Calculated properties

When Ta at the Zr position complexed with Sc at the Zr position in monoclinic ZrO2 (space group P2_1/c, no. 14) (charge +1, spin 1/2, about C1 symmetry, nucleus: Ta with 7 O at 1.94 to 2.22 Å, part of the defect, 4.83 Å from the atom with the most spin) is calculated with DD-PBE0 on HSE06 geometries, the ∫(ρ↑ − ρ↓) dV over the atom's Voronoi cell is 0.000 electrons. We ran rev-vdW-DF2 on an ordered monolayer of the carboxylic acid C12H24O2 (R-COOH → RCOO* + H*, R = undecyl, H* on a surface anion) on clean rutile TiO2(110) (2.61 molecules per nm², 1 per cell) (remark: this kind of calculation missed its lab check; sensitive to the slab's thickness) and found that its coating thickness t (highest atom of the surface before coating to highest atom of the monolayer, H ignored) is 8.1 angstrom. When a surface F atom (bonded to Al; accepting an H bond from O; 0.3 Å above the adsorbate-free surface's top heavy atom) beside intact adsorbed H2O2 on amorphous Al2O3 with 7.2 F per nm² (coverage 0.90 per nm²) is calculated with r²SCAN ΔSCF on r²SCAN+rVV10 geometries (remark: its lab check passed, but had no case like this; one small patch, and a learned potential made the glass; the surface is metastable, as it has a lower form; a bond of the surface opens), the BE(F 1s) relative to E_vac of the surface prior to adsorption (single-line experimental calibration) is 691.82 eV. When the reaction Sn (adatom) + Ga (top layer) → Sn (top layer) + Ga (adatom) (incorporation of an adatom) on bare GaAs(110) (1.35 nm² cell) is calculated with ωB97M-V//r²SCAN+rVV10 (remark: not checked against measurements), the ΔE of incorporation (negative = energetically favorable) is -0.14 eV. We ran r²SCAN-D4/SMD//B3LYP-D4 on acidic Ge–Si hydrolysis (cluster: Ge(SiH3)3-SiH3, model for: SiGe, etchant: aq. H3O⁺) (3 further explicit waters, etchant at 1 mol/L, dissociative path) (remark: this method missed its lab check; the change with temperature is unreliable; ωB97M-V's barriers for Ge and SiGe are far above those from measured etch rates) and found that its base-10 logarithm of the per-bond Eyring rate in s⁻¹ at 80 °C and an etchant concentration of 1 mol L⁻¹ is -18.2 and its base-10 logarithm of the per-bond Eyring rate in s⁻¹ at 160 °C and an etchant concentration of 1 mol L⁻¹ is -14.0. We ran B3LYP-D4/C-PCM on the fifth transition state in the aqueous cleavage of the Si-Ge bond of SiF3-Ge(GeH3)3 (a cluster model of SiGe) by OH⁻ (3 further explicit waters, etchant at 1 mol/L, associative path; at this point: H transfer) and found that its r(Si–Ge_leaving) is 4.943 angstrom and its abs(ν_imag) is 1275 cm^-1. When the H-transfer step from adsorbed RuO3(OH) to the Ru(10-11) surface, RuO3(OH)* → RuO4* + H* is calculated with harmonic transition-state theory on RPBE//rev-vdW-DF2 (remark: a bond is so stretched that an adsorbate may be little more than its pieces; the barrier may be far too high, as the path may not begin at the reactant's lowest pose), the log10(k_f/s⁻¹) at 200 °C is -0.7 and the log10(k_f/s⁻¹) at 300 °C is 1.7. When TS2 for H3O⁺-promoted hydrolytic cleavage of the Si–O bond of Si(OSiH3)F2–OSiH3, a cluster model of SiO2, in water (1 further explicit water, etchant at 1 mol/L, associative path; at this point: H transfer) is calculated with B3LYP-D4/C-PCM, the r(Si–O_leaving) is 1.790 angstrom and the abs(ν_imag) is 343 cm^-1. We ran HSE06 (partly with r²SCAN force constants) + T-matrix on Fe in an interstitial position in GaN (charge +3, 5 unpaired electrons) (remark: not checked against measurements; the defect's scattering is probably a little low; a charged defect's resonance can depend on the cell's size; leaves out scattering by the defect's spin or reorientation) and found that its f_res,min from the phonon scattering phase shifts, sharp or broad resonance is 2.8 THz. We ran r²SCAN on HSE06 geometries on Mo at the Ga position in beta-Ga2O3 (space group C2/m, no. 12) (charge +2, spin 1/2, on the Ga site with 6 O at a mean 2.00 Å, about Cs symmetry, nucleus: Ga with 4 O at 1.81 to 1.94 Å, 3.38 Å from the atom with the most spin) and found that its ⁶⁹Ga nuclear quadrupole coupling eQV_zz/h is 32.0 MHz and its ∫(ρ↑ − ρ↓) dV over the atom's Voronoi cell is 0.000 electrons. When gaseous AlMe3(OMe2) (name: (dimethyl ether)trimethylaluminium) is calculated with binary-encounter-Bethe (BEB) theory on G0W0 levels//ωB97X-D3(BJ) (remark: not checked against measurements), the total electron-impact ionization cross section at 70 eV is 21.3 Å², the total electron-impact ionization cross section at 100 eV is 20.5 Å², the total electron-impact ionization cross section at 200 eV is 16.0 Å², the total electron-impact ionization cross section at 500 eV is 9.28 Å² and the total electron-impact ionization cross section at 1000 eV is 5.60 Å². When the band of the wag of CH2 bonded to two C (mixed with the twist of CH2 bonded to two C; C-C stretch of CH2 bonded to two C; the lower in wavenumber of 2 such; one mode per cell) at the reacting site after the step Ru(chd)(CO)3 → Ru(chd)(CO)2* + CO (chd = 1,3-cyclohexadiene) on α-cristobalite SiO2(101) surface with 4.9 single silanol groups per nm² (1.6 nm² cell) is calculated with PBEsol (remark: such values missed their lab check in r2SCAN+rVV10; the product may have lower forms), the harm. freq. is 1243 cm^-1. When the Ni_Cu-H_i pair in Cu (space group Fm-3m, no. 225) (108-site supercell, 1.55 Å apart, sharing 3 host neighbours, H beside 3 Cu) is calculated with r2SCAN, the shortest H-Cu interatomic distance is 1.66 angstrom. We ran r²SCAN+rVV10 on the initially clean α-MoO3(010) surface after adsorption of 7.0 HF molecules per nm² (1.29 nm² cell) (remark: a rebuilt layer, which a real surface needn't reach; the slab may be too thin) and found that its post-modification mean Bader charge of surface Mo bound to 1 added F is 2.83 e, its starting mean length of the surviving Mo–O back bonds at surface Mo to which 1 added F will be bonded is 1.956 angstrom and its post-modification average Mo–O back-bond distance (unbroken bonds) at surface Mo sites with 1 added F is 1.945 angstrom. We ran BEEF-vdW on rev-vdW-DF2 geometries on an ordered monolayer of the carboxylic acid C8H8O2 (R-COOH → RCOO* + ½ H2, R = benzyl) on bare Co(0001) (3.81 molecules per nm², 2 per cell) (remark: not checked against measurements; uncertain by about 0.2 μB) and found that its spin moment change Δm_s of the FM slab on coating is -0.1 μB per molecule. When the gas-phase dissociative electron attachment e⁻ + PMe2(NiPr2) → PMe2⁻ + NiPr2 is calculated with r²SCAN-D4//ωB97X-D3(BJ) (remark: not checked against measurements), the thermochemical onset at 0 K is 2.10 eV. When gaseous iPr-amd (name: the neutral radical of the N,N'-diisopropylacetamidinato ligand) is calculated with G0W0@ωB97X-D3(BJ)//ωB97X-D3(BJ) (remark: not checked against measurements), the E_B of occupied level 7 (numbered from the HOMO, degenerate levels grouped) is 12.1 eV, the E_B of occupied level 8 (numbered from the HOMO, degenerate levels grouped) is 12.4 eV, the E_B of occupied level 9 (numbered from the HOMO, degenerate levels grouped) is 12.6 eV, the E_B of occupied level 10 (numbered from the HOMO, degenerate levels grouped) is 13.0 eV, the E_B of occupied level 11 (numbered from the HOMO, degenerate levels grouped) is 13.6 eV and the E_B of occupied level 12 (numbered from the HOMO, degenerate levels grouped) is 14.0 eV. When a Ga atom (neighbours O at 1.86, 1.95, 1.98 and 2.25 Å; H at 1.55 Å; nearest metal Ga at 3.02 Å; 1.55 Å from the defect) at an O vacancy holding one H (charge -1; as H on metal; the missing O was bonded to 3 Ga; nearest metals Ga at 1.9 Å, Ga at 2.0 Å, Ga at 2.5 Å, Ga at 2.9 Å and Zn at 3.0 Å) in gallium zinc oxide (amorphous, 5 Ga per 1 Zn) is calculated with LAK ΔSCF on r²SCAN geometries (remark: not checked against measurements; a learned potential made the glass; metals trap two of the electrons; includes a lasting rearrangement of the glass; without the cell's charged background, about 0.2 eV higher per unit of positive charge), the Ga 2p BE shift vs. mean Ga BE of the defect-free film is -0.16 eV. We ran transition-state theory with Eckart tunneling on ωB97M-V//ωB97X-D3(BJ) on the gas-phase reaction Ru(C2H5)Cp(CO)2 + C6H5OH → Ru(OC6H5)Cp(CO)2 + C2H6 (second reactant: a molecular model of a phenolic hydroxyl; surface modeled: an oxidised carbon mask, or a resist) (remark: not checked against measurements) and found that its log10(k_∞/k_coll) at 100 °C is -25.1, its log10(k_∞/k_coll) at 200 °C is -21.3, its log10(k_∞/k_coll) at 300 °C is -18.7 and its log10(k_∞/k_coll) at 400 °C is -16.9. We ran PW6B95-D3(BJ)//ωB97X-D3(BJ) on the insertion SiCl(CH3)3(g) + SiF2(g) → CH3SiCl(CH3)SiF2CH3(g) and found that its enthalpy change from reactants to products at 298 K is -126.9 kJ mol⁻¹. We ran HSE06 on r²SCAN geometries on a Zn atom (bonded to 4 O; 2.85 Å from the defect) at interstitial H (charge -1; as H on metal; nearest metals Ga at 1.5 Å, Zn at 2.8 Å, Zn at 2.9 Å, Ga at 3.1 Å and Ga at 3.2 Å) in amorphous Ga-Zn oxide (Ga:Zn = 1:1) (remark: such values missed their lab check; a learned potential made the glass; usually not the lowest form at this charge) and found that its zinc-67 quadrupolar coupling C_Q is -25.3 MHz. We ran binary-encounter-Bethe (BEB) theory on G0W0 levels//ωB97X-D3(BJ) on gaseous Rh(C5Me5)(C2H4) (name: (ethylene)(pentamethylcyclopentadienyl)rhodium) (remark: not checked against measurements) and found that its total electron-impact ionization cross section at 8 eV is 0.640 Å², its total electron-impact ionization cross section at 10 eV is 2.39 Å², its total electron-impact ionization cross section at 12 eV is 4.54 Å², its total electron-impact ionization cross section at 15 eV is 9.00 Å², its total electron-impact ionization cross section at 20 eV is 18.0 Å² and its total electron-impact ionization cross section at 30 eV is 30.5 Å². When interstitial O near the interface of amorphous HfO2 on amorphous InGaZn4O7 (0.1 Å into the amorphous InGaZn4O7 from interface 2, bonded to 2 O at charge +2, bonded to 1 Ga + 1 Hf + 1 Zn at charge -2) is calculated with r2SCAN (remark: one site in one model; the glass itself may hold the carrier; not converged with the cell's size; the same calculation in HSE06 missed its lab check), the ε(0/-2) − E_VBM, a-InGaZn4O7 is 0.76 eV. When Si on Hf's site next to W on Hf's site in monoclinic HfO2 (space group P21/c) (net spin 2 μB at charge 0 and 1 μB at charge -1, in a metastable form at charge -1) is calculated with HISS + one-dimensional multiphonon theory with HSE06 coupling (remark: near or past the s-wave limit, so it only shows fast capture; such values missed their lab check badly, and real capture can be far faster), the σ_n (direct multiphonon, 300 K, q = 0) is 8.7e-14 cm².